Simulation summary

- orthorhombic SrSc2S4 (Pnma, #62): DFT-r2SCAN gap slope with pressure -32.5 meV/GPa, calculated gap slope with log volume 2.43 eV, calculated least direct gap slope with log volume 2.43 eV, hydrostatic bulk modulus 75.0 GPa
- YMnF5 (C2/c): r²SCAN+U gap slope with pressure -36.9 meV/GPa, calculated gap slope with log volume 3.21 eV, calculated least direct gap slope with log volume 3.11 eV, log moment slope with log volume 0.03, hydrostatic bulk modulus 87.0 GPa
- hodgkinsonite (Zn2MnSiO4(OH)2): r²SCAN+U gap slope with pressure -23.8 meV/GPa, calculated gap slope with log volume 1.92 eV, calculated least direct gap slope with log volume 1.87 eV, log moment slope with log volume 0.04, hydrostatic bulk modulus 80.9 GPa
- stannite-type Cu2CdGeTe4: r²SCAN+rVV10 gap slope with pressure 26.0 meV/GPa, calculated gap slope with log volume -1.41 eV, calculated least direct gap slope with log volume -3.21 eV, hydrostatic bulk modulus 54.4 GPa
- rhombohedral CuCoO3 (R-3, #148): r²SCAN+U gap slope with pressure 0.4 meV/GPa, calculated gap slope with log volume -0.08 eV, calculated least direct gap slope with log volume -0.28 eV, log moment slope with log volume 0.94, hydrostatic bulk modulus 227 GPa
- trigonal Ge3TeSe2 (P3m1, #156): r²SCAN+rVV10 gap slope with pressure -3.5 meV/GPa, calculated gap slope with log volume 0.12 eV, calculated least direct gap slope with log volume 3.27 eV, hydrostatic bulk modulus 34.3 GPa
- tetragonal Ba2Ca2BiSbSe (I4mm, #107): r²SCAN+rVV10 gap slope with pressure -49.8 meV/GPa, calculated gap slope with log volume 1.77 eV, calculated least direct gap slope with log volume 1.71 eV, hydrostatic bulk modulus 35.4 GPa
- LaBO3 (Pnma): DFT-r2SCAN gap slope with pressure 53.6 meV/GPa, calculated gap slope with log volume -5.83 eV, calculated least direct gap slope with log volume -6.09 eV, hydrostatic bulk modulus 109 GPa
- monoclinic Fe2GaO4 (C2/c, #15): r²SCAN+U gap slope with pressure -7.6 meV/GPa, calculated gap slope with log volume 1.49 eV, calculated least direct gap slope with log volume 1.28 eV, log moment slope with log volume 0.05, hydrostatic bulk modulus 197 GPa
- orthorhombic RbOH·H2O (Cmc21, #36): DFT-r2SCAN gap slope with pressure 213 meV/GPa, calculated gap slope with log volume -5.13 eV, calculated least direct gap slope with log volume -4.74 eV, hydrostatic bulk modulus 24.1 GPa
- orthorhombic Ba2As2S5 (Pca21, #29): r²SCAN+rVV10 gap slope with pressure -63.5 meV/GPa, calculated gap slope with log volume 1.97 eV, calculated least direct gap slope with log volume 1.97 eV, hydrostatic bulk modulus 31.0 GPa
- cubic Sr2MnZrO6 (Fm-3m, #225): r²SCAN+U gap slope with pressure 44.1 meV/GPa, calculated gap slope with log volume -7.90 eV, calculated least direct gap slope with log volume -7.90 eV, log moment slope with log volume 0.46, hydrostatic bulk modulus 179 GPa
- Mn2Sb2O7 (Fd-3m): r²SCAN+U gap slope with pressure 31.7 meV/GPa, calculated gap slope with log volume -5.51 eV, calculated least direct gap slope with log volume -5.54 eV, log moment slope with log volume 0.08, hydrostatic bulk modulus 174 GPa
- monoclinic C4H4N4Cl2 (P21/c, #14): r²SCAN+rVV10 gap slope with pressure -76.3 meV/GPa, calculated gap slope with log volume 1.09 eV, calculated least direct gap slope with log volume 1.80 eV, hydrostatic bulk modulus 14.3 GPa
- triclinic C18H14N4O2 (P-1, #2): r²SCAN+rVV10 gap slope with pressure -94.5 meV/GPa, calculated gap slope with log volume 1.23 eV, calculated least direct gap slope with log volume 1.03 eV, hydrostatic bulk modulus 13.1 GPa
- orthorhombic SrLaCuTe2Se (Cmcm, #63): r²SCAN+rVV10 gap slope with pressure -42.1 meV/GPa, calculated gap slope with log volume 1.94 eV, calculated least direct gap slope with log volume 1.01 eV, hydrostatic bulk modulus 46.0 GPa
- monoclinic YMo2SbO9 (C2/c, #15): DFT-r2SCAN gap slope with pressure -37.2 meV/GPa, calculated gap slope with log volume 1.89 eV, calculated least direct gap slope with log volume 1.98 eV, hydrostatic bulk modulus 50.9 GPa
- trigonal BaCaGa4O8 (P-31m, #162): DFT-r2SCAN gap slope with pressure 39.1 meV/GPa, calculated gap slope with log volume -4.21 eV, calculated least direct gap slope with log volume -3.96 eV, hydrostatic bulk modulus 108 GPa
- triclinic C16H14CuIN2S3 (P-1, #2): r²SCAN+rVV10 gap slope with pressure -39.8 meV/GPa, calculated gap slope with log volume 0.39 eV, calculated least direct gap slope with log volume 0.30 eV, hydrostatic bulk modulus 9.8 GPa
- monoclinic AgVO3 (P21/m, #11): DFT-r2SCAN gap slope with pressure -80.5 meV/GPa, calculated gap slope with log volume 4.12 eV, calculated least direct gap slope with log volume 2.88 eV, hydrostatic bulk modulus 51.2 GPa
- tetragonal Mg2CoH5 (P4/nmm, #129): DFT-r2SCAN gap slope with pressure -3.4 meV/GPa, calculated gap slope with log volume 0.26 eV, calculated least direct gap slope with log volume -0.09 eV, hydrostatic bulk modulus 76.4 GPa
- rhombohedral MnGe(SO4)3 (R3c, #161): r²SCAN+U gap slope with pressure 116 meV/GPa, calculated gap slope with log volume -6.26 eV, calculated least direct gap slope with log volume -6.38 eV, log moment slope with log volume 0.00, hydrostatic bulk modulus 54.1 GPa
- Y2CuAuO4 (P-6m2): DFT-r2SCAN gap slope with pressure 0.5 meV/GPa, calculated gap slope with log volume -0.06 eV, calculated least direct gap slope with log volume 0.04 eV, hydrostatic bulk modulus 122 GPa
- cubic Au2Se (Pn-3m, #224): r²SCAN+rVV10 gap slope with pressure 81.5 meV/GPa, calculated gap slope with log volume -5.60 eV, calculated least direct gap slope with log volume -5.60 eV, hydrostatic bulk modulus 68.7 GPa